DFT results

compound	symmetry	functional	remark	magnetization M [μ_B/atom]
La2GeTe	R-3m, No. 166	GGA-PBE	-	0.00
MnSnF4	Fdd2, No. 43	r2SCAN+U+rVV10	-	0.00
Ti3Sb	Pm-3m, No. 221	r²SCAN	-	0.00
CuBrCl5	P-1, No. 2	r2SCAN+rVV10	-	0.00
Na2HgS2	I4/mmm, No. 139	r2SCAN+rVV10	-	0.00
cadmium metagermanate	I-4, No. 82	r²SCAN	-	0.00
Lu3Au3Sb4	I-43d	r2SCAN+rVV10	-	0.00
VCo2	Pnma, No. 62	GGA-PBEsol	-	0.00
Tl3CoO6	Cmc21	r2SCAN+U	-	0.00
DySCl	P2_1/c, No. 14	r²SCAN	4f moments left out	0.00
La2PtAuZn2	Pmc2_1, No. 26	GGA-PBE	-	0.00
Cs2TlScF6	R3, No. 146	r²SCAN	-	0.00
VCrReMn	P4/nmm, No. 129	r²SCAN	-	0.15
strontium sulphate	P2_1/c, No. 14	r²SCAN	-	0.00
NaLi2Sb	Fm-3m, No. 225	r²SCAN	-	0.00
Sr3Si2O7	I4/mmm	GGA-PBE	-	0.00
CsTaWO6	Imma, No. 74	r²SCAN	-	0.00
cobalt(II) metaphosphate	C2, No. 5	r2SCAN+U	the magnetic order is undecided	0.00
iron(III) arsenate	P3_121, No. 152	r2SCAN+U	-	0.00
MnFe2Al5	I4/mmm, No. 139	r²SCAN	the magnetic order is undecided	0.88
Ni5O8	C2/c, No. 15	r2SCAN+U	-	0.31
Ag3TaS4	Pmn21	r2SCAN+rVV10	-	0.00
L12 LaPd3	Pm-3m	GGA-PBE	-	0.00
BaMg4SiAs2	R-3m, No. 166	r2SCAN+rVV10	-	0.00